one Ag atom on free-standing graphene with a single C vacancy, at 2% biaxial tension, where it lands; r2SCAN+rVV10; QTAIM charge of Ag 0.49 e; Hirshfeld-partitioned spin magnetization on Ag 0.15 Bohr magnetons; spin moment of the whole cell (N↑ − N↓) 1 Bohr magnetons; minimum Ag–C separation 2.13 Å
Ir (space group No. 225), Ag substituting for Ir at the unstable stacking fault for 1/6[11-2] slip on (111); r2SCAN meta-GGA; QTAIM charge of Ag in the site adjacent to the fault plane 0.19 e; nearest-neighbor distance of Ag on the site nearest the fault plane 2.717 Å; Q_Bader(Ag), far from the fault 0.20 e; distance between Ag and its closest neighboring atom, far from the fault 2.755 Å; relaxation volume Ω_rel in the bulk-like region distant from the fault 2.3 Å3